DFT results

crystal; system; theory; remark; result
clean (-111)-oriented monoclinic HfO2 surface; "Cl atom (bonded to Mo, and to Hf of the surface; Cl-Mo 2.60 Å, Cl-surface Hf 2.65 Å) of intact adsorbed MoOCl4, at a coverage of 0.76/nm²"; r2SCAN ΔSCF on r2SCAN+rVV10 geometries; not checked against measurements; "chemical shift ΔEb of the chlorine 2p3/2 binding energy relative to chlorine bonded to molybdenum in MoOCl4 vapour -2.03 eV; initial-state contribution to the chlorine 2p3/2 chemical shift from chlorine bonded to molybdenum in MoOCl4 vapour -1.13 eV; Cl 2p3/2 core-level shift minus its initial-state part, relative to Cl bonded to Mo in gas-phase MoOCl4 -0.90 eV"
hydroxylated rutile SnO2(110), 4.7 OH_t and 4.7 OH_b per nm²; "Cl atom (in Cl3Ti; bonded to Ti; accepting 2 H bonds from O) of the adsorbed product of the step O-H* + TiCl4 → O-TiCl3* + HCl, at a coverage of 0.78/nm²"; HSE06 ΔSCF on r2SCAN+rVV10 geometries; "not checked against measurements; the product may have lower forms"; chemical shift ΔEb of the chlorine 2p3/2 binding energy relative to chlorine bonded to titanium in TiCl4 vapour -2.26 eV
hydroxyl-covered wurtzite-type ZnO(0001) bearing 5.6 bridge-bonded OH groups per square nanometer; "Cl atom (bonded to Hf, and to Zn of the surface; one of 3 alike) of intact adsorbed HfCl4, at a coverage of 0.92/nm²"; HSE06 ΔSCF on r2SCAN+rVV10 geometries; "not checked against measurements; the slab has an unscreened polarization field; a bond of the surface opens"; chemical shift ΔEb of the chlorine 2p3/2 binding energy relative to chlorine bonded to hafnium in HfCl4 vapour -3.72 eV
(0001) surface of α-quartz (SiO2) with 9.7 geminal silanol groups per nm²; "Cl atom (bonded to Si; one of 2 alike) of intact adsorbed SiCl2, at a coverage of 0.70/nm²"; r2SCAN ΔSCF on r2SCAN+rVV10 geometries; not checked against measurements; "chemical shift ΔEb of the chlorine 2p3/2 binding energy relative to chlorine bonded to silicon in SiCl2 vapour -1.61 eV; initial-state contribution to the chlorine 2p3/2 chemical shift from chlorine bonded to silicon in SiCl2 vapour -0.75 eV; Cl 2p3/2 core-level shift minus its initial-state part, relative to Cl bonded to Si in gas-phase SiCl2 -0.86 eV"
hydroxylated monoclinic ZrO2(-111), with 4.5 bridging OH per nm²; "Cl atom (bonded to Zr of the surface; one of 2 alike) of reacted PCl3 (split into ClP (on O) and 2 × Cl (on Zr)), coverage 0.75 per nm²"; PBEsol ΔSCF on r2SCAN+rVV10 geometries; "not checked against measurements; other products may be lower"; chemical shift ΔEb of the chlorine 2p3/2 binding energy relative to chlorine bonded to phosphorus in PCl3 vapour -4.17 eV
adsorbate-free Co(0001); "Cl atom (bonded to Ti, and to 2 Co of the surface; one of 2 alike) of intact adsorbed TiCl4, at a coverage of 1.19/nm²"; r2SCAN ΔSCF on r2SCAN+rVV10 geometries; not checked against measurements; "BE(Cl 2p3/2) + Φ(adsorbate-free surface) − BE(Cl 2p3/2, Cl bonded to Ti in TiCl4 gas) -2.07 eV; Cl 2p3/2 BE shift, initial-state part (adsorbate-free surface WF added, reference: Cl bonded to Ti in gas-phase TiCl4) 0.49 eV; electronic relaxation part of the work-function-corrected chlorine 2p3/2 XPS shift vs. Cl attached to Ti in TiCl4 vapour (Φ of the adsorbate-free surface added) -2.56 eV"
bare Rh(111); "Cl atom (in Cl4Nb; bonded to Nb) of reacted NbCl5 (split into Cl4Nb (on Rh) and Cl (on Rh)), coverage 1.01 per nm²"; r2SCAN ΔSCF on r2SCAN+rVV10 geometries; "not checked against measurements; other products may be lower"; "ΔEB(Cl 2p3/2) + Φ(adsorbate-free surface), relative to the average over 5 Cl bonded to Nb in gaseous NbCl5 -2.68 eV; initial-state part of the Cl 2p3/2 shift (relative to Cl bonded to Nb in gaseous NbCl5, a mean over 5 such atoms, after adding the adsorbate-free surface's work function) -0.72 eV; final-state (screening) part of the Cl 2p3/2 shift (relative to Cl bonded to Nb in gaseous NbCl5, a mean over 5 such atoms, after adding the adsorbate-free surface's work function) -1.96 eV"
uncovered, distorted (100) face of TaN in its cubic phase; Cl atom (bonded to B) of intact adsorbed BCl3, at a coverage of 0.65/nm²; r2SCAN ΔSCF on r2SCAN+rVV10 geometries; "not checked against measurements; the thin slab distorts; the surface is metastable, as it has a lower form; the slab is probably too thin, so it may be 0.4 eV off; a bond of the surface opens"; "BE(Cl 2p3/2) + Φ(adsorbate-free surface) − BE(Cl 2p3/2, Cl bonded to B in BCl3 gas) -3.22 eV; Cl 2p3/2 BE shift, initial-state part (adsorbate-free surface WF added, reference: Cl bonded to B in gas-phase BCl3) -1.12 eV; electronic relaxation part of the work-function-corrected chlorine 2p3/2 XPS shift vs. Cl attached to B in BCl3 vapour (Φ of the adsorbate-free surface added) -2.10 eV"
0.5 ML O(3-fold hollow)/Mo(110)-(2×1); Cl atom (bonded to 3 Mo of the surface) of the adsorbed product of the step MoO2Cl2 → MoO2Cl* + Cl*, at a coverage of 0.89/nm²; PBEsol ΔSCF on r2SCAN+rVV10 geometries; "not checked against measurements; the product may have lower forms"; BE(Cl 2p3/2) + Φ(adsorbate-free surface) − BE(Cl 2p3/2, Cl bonded to Mo in MoO2Cl2 gas) -2.44 eV
clean NiSi(010) slab (Miller indices referred to the Pnma cell with b shortest); "Cl atom (bonded to Si of the surface; one of 2 alike) of reacted TaCl5 (split into Cl3Ta (on Ni and Si) and 2 × Cl (on Si)), at a coverage of 0.89/nm²"; RPBE ΔSCF on r2SCAN+rVV10 geometries; "not checked against measurements; the thin slab distorts; the surface is metastable, as it has a lower form; other products may be lower"; ΔEB(Cl 2p3/2) + Φ(adsorbate-free surface), relative to the average over 5 Cl bonded to Ta in gaseous TaCl5 -2.71 eV
InGaZnO4 (amorphous, 6.9 surface OH per nm²); "Cl atom (in BClHO; bonded to B; accepting an H bond from O) of the adsorbed product of the step O-BCl2* + H2O → O-BCl(OH)* + HCl (earlier: BCl3 binds at O-H and loses Cl as HCl), at a coverage of 0.86/nm²"; PBEsol ΔSCF on r2SCAN+rVV10 geometries; "not checked against measurements; one small patch, and a learned potential made the glass; the surface is metastable, as it has a lower form; the product may have lower forms"; chemical shift ΔEb of the chlorine 2p3/2 binding energy relative to chlorine bonded to boron in BCl3 vapour -2.60 eV